According to DFT (r2SCAN), SrAgP (#194) has a Fröhlich electron-phonon coupling parameter for holes of 0.485, an E_bind of the hole polaron of 13 meV, a hole polaron effective mass of 0.21 m_e and an averaged LO-phonon energy E_LO of 27 meV.